DFT results

amorphous InGaZnO4, Ga atom (bonded to 5 O; 2.60 Å from the defect) at an O vacancy holding two H (charge +2; as one H on metal and a hydroxyl; the missing O was bonded to 3 In and 1 Zn; nearest metals Zn at 1.7 Å, In at 2.2 Å, In at 2.3 Å, In at 2.5 Å and Zn at 3.0 Å); HSE06 on r2SCAN geometries (remark: such values missed their lab check; a learned potential made the glass); C_Q(⁷¹Ga) 12.9 MHz